First-principles data

the gas-phase reaction CoCp2 + Si(OH)(NH2)3 → Co(OSi(NH2)3)Cp + CpH (second reactant: a molecular model of a silanol on nitride; surface modeled: silicon nitride) was studied in ωB97X-D3(BJ) (remark: the new group bends back onto the metal, which a surface may not allow; a ground state's spin is unsure), where its reaction entropy at 298 K and 1 bar equals 15.1 J/(mol K) and its zero-point contribution to the reaction enthalpy equals 2.1 kJ/mol. Within ωB97X-D3(BJ), the gas-phase proton-transfer reaction Al(CH3)2Cl + N2H4 → Al(NH2NH)(CH3)Cl + CH4 is found to have a reaction entropy at 298 K and 1 bar of -35.4 J/(mol K) and a zero-point contribution to the reaction enthalpy of -0.7 kJ/mol. the gas-phase ligand exchange Ti(N(CH3)2)3Cp + BH3 → TiH(N(CH3)2)2Cp + BH2N(CH3)2 was studied in ωB97X-D3(BJ), where its reaction entropy at 298 K and 1 bar equals 12.8 J/(mol K) and its zero-point contribution to the reaction enthalpy equals 10.1 kJ/mol. the gas-phase proton-transfer reaction SiH2I2 + N2H4 → SiH2INHNH2 + HI was studied in ωB97X-D3(BJ), where its reaction entropy at 298 K and 1 bar equals -7.9 J/(mol K) and its zero-point contribution to the reaction enthalpy equals -12.7 kJ/mol.